Relaxed structures from a DFT study of Al(CH3)3Cl adsorbed on Al-terminated D023-ZrAl3(110)

They can include metastable forms and reference structures, such as a clean host or a free molecule. Learned potentials proposed many of the starting structures, and made any amorphous part.

A slab (Al67C3ClH9Zr18), relaxed in rev-vdW-DF2 with the first 48 atoms held:
98
Lattice="12.1265 0 0 -0.2084 12.1247 0 0 0 27.5" pbc="T T F"
Al 6.063 0 6
Al 0.993 1.01 6
Al 8.05 2.021 6
Al 2.979 3.031 6
Al 10.036 4.042 6
Al 4.966 5.052 6
Al -0.104 6.062 6
Al 6.952 7.073 6
Al 1.882 8.083 6
Al 8.938 9.094 6
Al 3.869 10.104 6
Al 10.925 11.114 6
Al 3.529 0.505 7.417
Zr 10.662 1.439 7.417
Zr 5.437 2.602 7.417
Al 0.444 3.537 7.417
Al 7.502 4.546 7.417
Zr 2.508 5.481 7.417
Zr 9.41 6.644 7.417
Al 4.416 7.579 7.417
Al 11.474 8.588 7.417
Zr 6.481 9.523 7.417
Zr 1.256 10.685 7.417
Al 8.389 11.62 7.417
Al 6.063 0 8.834
Al 0.993 1.01 8.834
Al 8.05 2.021 8.834
Al 2.979 3.031 8.834
Al 10.036 4.042 8.834
Al 4.966 5.052 8.834
Al -0.104 6.062 8.834
Al 6.952 7.073 8.834
Al 1.882 8.083 8.834
Al 8.938 9.094 8.834
Al 3.869 10.104 8.834
Al 10.925 11.114 8.834
Zr 3.451 0.581 10.25
Al 10.584 1.516 10.25
Al 5.515 2.525 10.25
Zr 0.522 3.46 10.25
Zr 7.423 4.623 10.25
Al 2.43 5.558 10.25
Al 9.488 6.567 10.25
Zr 4.495 7.502 10.25
Zr 11.396 8.665 10.25
Al 6.403 9.599 10.25
Al 1.334 10.608 10.25
Zr 8.467 11.543 10.25
Al 8.051 2.022 11.587
Al 10.037 4.047 11.587
Al 12.018 6.062 11.587
Al 1.883 8.085 11.587
Al 3.872 10.105 11.586
Al 5.856 12.121 11.585
Al 1.01 1.027 11.721
Al 2.961 3.012 11.723
Al 4.962 5.047 11.685
Al 6.94 7.058 11.707
Al 8.95 9.104 11.701
Al 10.924 11.113 11.7
Zr 10.655 1.462 13.042
Zr 5.448 2.578 13.041
Zr 2.485 5.491 13.04
Zr 6.487 9.518 13.04
Zr 1.278 10.678 13.043
Zr 9.406 6.655 13.054
Al 3.474 0.558 13.423
Al 0.499 3.482 13.421
Al 7.413 4.639 13.429
Al 4.51 7.491 13.428
Al 11.407 8.663 13.441
Al 8.463 11.551 13.408
Al 8.05 2.027 14.236
Al 10.019 4.061 14.238
Al 12.008 6.072 14.238
Al 1.891 8.084 14.236
Al 3.889 10.087 14.239
Al 5.866 12.106 14.235
Al 1.01 1.028 14.537
Al 2.962 3.013 14.539
Al 4.919 5.005 14.461
Al 10.947 11.141 14.481
Al 6.961 7.084 14.642
Al 8.96 9.123 14.586
H 8.014 9.851 16.341
H 9.154 8.414 16.721
Cl 6.675 6.688 16.921
C 8.649 9.329 17.088
H 5.261 9.833 17.109
H 9.393 10.03 17.488
C 5.529 9.683 18.171
Al 7.187 8.626 18.318
H 5.631 10.685 18.621
H 4.671 9.194 18.661
H 8.645 7.11 19.83
C 7.777 7.769 19.983
H 6.976 7.161 20.434
H 8.068 8.522 20.735

A slab (Al67C3ClH9Zr18), relaxed in rev-vdW-DF2 with the first 48 atoms held:
98
Lattice="12.1265 0 0 -0.2084 12.1247 0 0 0 27.5" pbc="T T F"
Al 6.063 0 6
Al 0.993 1.01 6
Al 8.05 2.021 6
Al 2.979 3.031 6
Al 10.036 4.042 6
Al 4.966 5.052 6
Al -0.104 6.062 6
Al 6.952 7.073 6
Al 1.882 8.083 6
Al 8.938 9.094 6
Al 3.869 10.104 6
Al 10.925 11.114 6
Al 3.529 0.505 7.417
Zr 10.662 1.439 7.417
Zr 5.437 2.602 7.417
Al 0.444 3.537 7.417
Al 7.502 4.546 7.417
Zr 2.508 5.481 7.417
Zr 9.41 6.644 7.417
Al 4.416 7.579 7.417
Al 11.474 8.588 7.417
Zr 6.481 9.523 7.417
Zr 1.256 10.685 7.417
Al 8.389 11.62 7.417
Al 6.063 0 8.834
Al 0.993 1.01 8.834
Al 8.05 2.021 8.834
Al 2.979 3.031 8.834
Al 10.036 4.042 8.834
Al 4.966 5.052 8.834
Al -0.104 6.062 8.834
Al 6.952 7.073 8.834
Al 1.882 8.083 8.834
Al 8.938 9.094 8.834
Al 3.869 10.104 8.834
Al 10.925 11.114 8.834
Zr 3.451 0.581 10.25
Al 10.584 1.516 10.25
Al 5.515 2.525 10.25
Zr 0.522 3.46 10.25
Zr 7.423 4.623 10.25
Al 2.43 5.558 10.25
Al 9.488 6.567 10.25
Zr 4.495 7.502 10.25
Zr 11.396 8.665 10.25
Al 6.403 9.599 10.25
Al 1.334 10.608 10.25
Zr 8.467 11.543 10.25
Al 6.065 0.004 11.586
Al 8.049 2.021 11.586
Al 10.035 4.041 11.586
Al -0.1 6.063 11.587
Al 1.882 8.083 11.584
Al 3.869 10.102 11.584
Al 0.996 1.012 11.699
Al 2.969 3.022 11.721
Al 4.981 5.065 11.711
Al 6.942 7.061 11.72
Al 8.951 9.106 11.719
Al 10.909 11.099 11.709
Zr 10.654 1.44 13.045
Zr 2.512 5.495 13.035
Zr 9.428 6.63 13.044
Zr 6.468 9.539 13.043
Zr 1.257 10.675 13.04
Zr 5.444 2.607 13.052
Al 7.458 4.604 13.399
Al 4.48 7.533 13.404
Al 11.418 8.634 13.405
Al 8.438 11.563 13.406
Al 3.399 0.638 13.5
Al 0.574 3.417 13.454
Al 6.041 0.012 14.233
Al 8.048 2.022 14.234
Al 10.055 4.035 14.233
Al -0.086 6.04 14.233
Al 1.886 8.081 14.23
Al 3.86 10.125 14.228
Al 5.014 5.093 14.497
Al 6.952 7.07 14.523
Al 8.945 9.098 14.525
Al 10.885 11.073 14.498
Al 0.907 0.915 14.63
Al 3.062 3.131 14.726
H 1.604 3.352 16.606
C 2.678 3.157 16.764
Cl 0.832 0.55 17.107
H 3.006 2.153 17.06
H 3.193 3.974 17.279
H 11.357 3.63 17.421
Al 1.272 2.391 18.398
C 11.814 3.542 18.421
H -0.077 4.561 18.768
H 11.039 3.141 19.095
H 3.19 1.211 19.658
C 2.357 1.873 19.937
H 2.786 2.755 20.439
H 1.75 1.339 20.686

A slab (Al67C3ClH9Zr18), relaxed in rev-vdW-DF2 with the first 48 atoms held:
98
Lattice="12.1265 0 0 -0.2084 12.1247 0 0 0 27.5" pbc="T T F"
Al 6.063 0 6
Al 0.993 1.01 6
Al 8.05 2.021 6
Al 2.979 3.031 6
Al 10.036 4.042 6
Al 4.966 5.052 6
Al -0.104 6.062 6
Al 6.952 7.073 6
Al 1.882 8.083 6
Al 8.938 9.094 6
Al 3.869 10.104 6
Al 10.925 11.114 6
Al 3.529 0.505 7.417
Zr 10.662 1.439 7.417
Zr 5.437 2.602 7.417
Al 0.444 3.537 7.417
Al 7.502 4.546 7.417
Zr 2.508 5.481 7.417
Zr 9.41 6.644 7.417
Al 4.416 7.579 7.417
Al 11.474 8.588 7.417
Zr 6.481 9.523 7.417
Zr 1.256 10.685 7.417
Al 8.389 11.62 7.417
Al 6.063 0 8.834
Al 0.993 1.01 8.834
Al 8.05 2.021 8.834
Al 2.979 3.031 8.834
Al 10.036 4.042 8.834
Al 4.966 5.052 8.834
Al -0.104 6.062 8.834
Al 6.952 7.073 8.834
Al 1.882 8.083 8.834
Al 8.938 9.094 8.834
Al 3.869 10.104 8.834
Al 10.925 11.114 8.834
Zr 3.451 0.581 10.25
Al 10.584 1.516 10.25
Al 5.515 2.525 10.25
Zr 0.522 3.46 10.25
Zr 7.423 4.623 10.25
Al 2.43 5.558 10.25
Al 9.488 6.567 10.25
Zr 4.495 7.502 10.25
Zr 11.396 8.665 10.25
Al 6.403 9.599 10.25
Al 1.334 10.608 10.25
Zr 8.467 11.543 10.25
Al 6.064 0.005 11.587
Al 8.046 2.021 11.587
Al 10.037 4.043 11.587
Al -0.1 6.063 11.588
Al 1.883 8.079 11.586
Al 3.87 10.105 11.586
Al 0.989 1.006 11.685
Al 2.967 3.017 11.707
Al 4.977 5.063 11.701
Al 6.952 7.072 11.698
Al 8.956 9.111 11.721
Al 10.906 11.095 11.722
Zr 10.639 1.449 13.04
Zr 2.515 5.476 13.042
Zr 9.433 6.636 13.042
Zr 6.474 9.546 13.042
Zr 1.267 10.662 13.041
Zr 5.433 2.613 13.053
Al 3.44 0.597 13.429
Al 0.537 3.45 13.428
Al 7.435 4.621 13.437
Al 4.492 7.509 13.412
Al 11.421 8.641 13.422
Al 8.445 11.566 13.421
Al 6.046 0.02 14.238
Al 8.035 2.031 14.238
Al 10.045 4.042 14.235
Al -0.082 6.045 14.24
Al 1.894 8.064 14.238
Al 3.869 10.111 14.235
Al 0.947 0.964 14.461
Al 6.978 7.101 14.477
Al 8.956 9.111 14.537
Al 10.908 11.096 14.539
Al 2.988 3.041 14.642
Al 4.993 5.081 14.59
H 4.035 5.716 16.363
H 5.246 4.316 16.682
Cl 2.702 2.657 16.926
C 4.747 5.229 17.061
H 1.407 5.85 17.437
H 5.487 5.957 17.417
Al 3.384 4.493 18.385
C 1.757 5.601 18.454
H 0.926 5.096 18.973
H 1.931 6.556 18.979
H 4.944 2.856 19.646
C 4.117 3.527 19.928
H 3.351 2.912 20.428
H 4.509 4.225 20.686

A slab (Al67C3ClH9Zr18), relaxed in rev-vdW-DF2 with the first 48 atoms held:
98
Lattice="12.1265 0 0 -0.2084 12.1247 0 0 0 27.5" pbc="T T F"
Al 6.063 0 6
Al 0.993 1.01 6
Al 8.05 2.021 6
Al 2.979 3.031 6
Al 10.036 4.042 6
Al 4.966 5.052 6
Al -0.104 6.062 6
Al 6.952 7.073 6
Al 1.882 8.083 6
Al 8.938 9.094 6
Al 3.869 10.104 6
Al 10.925 11.114 6
Al 3.529 0.505 7.417
Zr 10.662 1.439 7.417
Zr 5.437 2.602 7.417
Al 0.444 3.537 7.417
Al 7.502 4.546 7.417
Zr 2.508 5.481 7.417
Zr 9.41 6.644 7.417
Al 4.416 7.579 7.417
Al 11.474 8.588 7.417
Zr 6.481 9.523 7.417
Zr 1.256 10.685 7.417
Al 8.389 11.62 7.417
Al 6.063 0 8.834
Al 0.993 1.01 8.834
Al 8.05 2.021 8.834
Al 2.979 3.031 8.834
Al 10.036 4.042 8.834
Al 4.966 5.052 8.834
Al -0.104 6.062 8.834
Al 6.952 7.073 8.834
Al 1.882 8.083 8.834
Al 8.938 9.094 8.834
Al 3.869 10.104 8.834
Al 10.925 11.114 8.834
Zr 3.451 0.581 10.25
Al 10.584 1.516 10.25
Al 5.515 2.525 10.25
Zr 0.522 3.46 10.25
Zr 7.423 4.623 10.25
Al 2.43 5.558 10.25
Al 9.488 6.567 10.25
Zr 4.495 7.502 10.25
Zr 11.396 8.665 10.25
Al 6.403 9.599 10.25
Al 1.334 10.608 10.25
Zr 8.467 11.543 10.25
Al 6.062 0 11.585
Al 8.054 2.022 11.586
Al 10.035 4.041 11.584
Al -0.104 6.06 11.584
Al 1.884 8.087 11.586
Al 3.868 10.104 11.586
Al 1.008 1.023 11.711
Al 2.969 3.019 11.72
Al 4.979 5.064 11.719
Al 6.936 7.057 11.709
Al 8.941 9.095 11.699
Al 10.915 11.105 11.721
Zr 10.666 1.454 13.035
Zr 5.455 2.589 13.044
Zr 2.496 5.498 13.042
Zr 9.41 6.634 13.041
Zr 6.472 9.523 13.045
Zr 1.262 10.69 13.053
Al 3.485 0.563 13.398
Al 0.507 3.492 13.404
Al 7.445 4.593 13.405
Al 4.465 7.521 13.406
Al 11.343 8.722 13.503
Al 8.519 11.501 13.451
Al 8.068 1.999 14.233
Al 10.04 4.04 14.23
Al 12.014 6.084 14.228
Al 1.859 8.095 14.233
Al 3.867 10.105 14.234
Al 5.874 12.118 14.232
Al 1.042 1.051 14.497
Al 2.979 3.028 14.523
Al 4.972 5.057 14.525
Al 6.913 7.032 14.498
Al 8.851 8.999 14.63
Al 11.006 11.217 14.727
H 9.529 11.45 16.584
C 10.601 11.262 16.761
Cl 8.778 8.639 17.107
H 10.929 10.264 17.078
H 7.128 11.697 17.316
H 11.104 12.088 17.272
C 7.559 11.64 18.33
Al 9.158 10.51 18.374
H 7.979 0.546 18.657
H 6.772 11.245 18.992
H 11.057 9.386 19.714
C 10.204 10.039 19.954
H 10.602 10.937 20.453
H 9.582 9.508 20.693

A slab (Al67C3ClH9Zr18), relaxed in rev-vdW-DF2 with the first 48 atoms held:
98
Lattice="12.1265 0 0 -0.2084 12.1247 0 0 0 27.5" pbc="T T F"
Al 6.063 0 6
Al 0.993 1.01 6
Al 8.05 2.021 6
Al 2.979 3.031 6
Al 10.036 4.042 6
Al 4.966 5.052 6
Al -0.104 6.062 6
Al 6.952 7.073 6
Al 1.882 8.083 6
Al 8.938 9.094 6
Al 3.869 10.104 6
Al 10.925 11.114 6
Al 3.529 0.505 7.417
Zr 10.662 1.439 7.417
Zr 5.437 2.602 7.417
Al 0.444 3.537 7.417
Al 7.502 4.546 7.417
Zr 2.508 5.481 7.417
Zr 9.41 6.644 7.417
Al 4.416 7.579 7.417
Al 11.474 8.588 7.417
Zr 6.481 9.523 7.417
Zr 1.256 10.685 7.417
Al 8.389 11.62 7.417
Al 6.063 0 8.834
Al 0.993 1.01 8.834
Al 8.05 2.021 8.834
Al 2.979 3.031 8.834
Al 10.036 4.042 8.834
Al 4.966 5.052 8.834
Al -0.104 6.062 8.834
Al 6.952 7.073 8.834
Al 1.882 8.083 8.834
Al 8.938 9.094 8.834
Al 3.869 10.104 8.834
Al 10.925 11.114 8.834
Zr 3.451 0.581 10.25
Al 10.584 1.516 10.25
Al 5.515 2.525 10.25
Zr 0.522 3.46 10.25
Zr 7.423 4.623 10.25
Al 2.43 5.558 10.25
Al 9.488 6.567 10.25
Zr 4.495 7.502 10.25
Zr 11.396 8.665 10.25
Al 6.403 9.599 10.25
Al 1.334 10.608 10.25
Zr 8.467 11.543 10.25
Al 6.065 0 11.583
Al 8.049 2.019 11.58
Al 10.037 4.042 11.584
Al -0.104 6.064 11.588
Al 1.879 8.082 11.589
Al 3.868 10.102 11.584
Al 1.007 1.025 11.728
Al 2.967 3.018 11.722
Al 4.977 5.064 11.72
Al 6.939 7.059 11.724
Al 8.948 9.103 11.694
Al 10.918 11.108 11.691
Zr 10.65 1.45 13.048
Zr 5.449 2.59 13.05
Zr 9.418 6.632 13.043
Zr 6.471 9.531 13.041
Zr 1.266 10.675 13.048
Zr 2.498 5.49 13.052
Al 3.473 0.562 13.43
Al 0.503 3.48 13.421
Al 7.44 4.605 13.42
Al 4.476 7.518 13.423
Al 11.387 8.671 13.353
Al 8.469 11.536 13.359
Al 8.051 2.018 14.228
Al 10.036 4.044 14.232
Al 12.017 6.075 14.242
Al 1.872 8.085 14.242
Al 3.872 10.102 14.23
Al 6.08 0 14.252
Al 2.971 3.021 14.538
Al 4.976 5.059 14.535
Al 6.938 7.058 14.548
Al 10.982 11.181 14.546
Al 1.01 1.027 14.552
Al 8.876 9.024 14.555
Cl 9.928 9.975 16.509
H 6.419 11.398 16.59
H 7.91 0.487 16.919
H 6.724 8.462 17.292
C 7.032 11.869 17.384
H 6.551 0.295 18.047
C 7.287 8.62 18.229
H 8.05 7.829 18.304
Al 8.046 10.443 18.323
H 6.574 8.451 19.055
H 9.888 11.85 19.483
C 9.3 10.956 19.748
H 10.01 10.151 19.994
H 8.757 11.199 20.678
